Q: What does r2SCAN give for Ti2NbAl2 (space group C2/m)?
A: The max. atomic moment is 0.43 μB, the magnetization is 0.00 T, the unsigned degree of spin polarisation at EF is 0.00 % and the energy of the lowest non-ferromagnetic order relative to the ferromagnetic state is -5 meV per magnetic atom.

Q: What does r²SCAN+rVV10 give for Ir3BSb (space group P-1)?
A: The enthalpy of formation is -0.1 eV per atom.